{"compound": "reaction IrCp(CO)2(g) + 5 (CH3)2NNH2(g) → Ir(s) + 5 CH3NCH2(g) + 5 HCN(g) + 2 CO(g) + 15/2 H2(g)", "method": "optB88-vdW//rev-vdW-DF2", "remark": "this method missed its lab check, putting depositions too far uphill", "electronic reaction energy [eV]": 8.98, "reaction free energy with each gas at 1 bar (200 °C) [eV]": -2.78, "reaction free energy with each gas at 1 bar (300 °C) [eV]": -4.74, "reaction free energy with each gas at 1 bar (400 °C) [eV]": -6.72}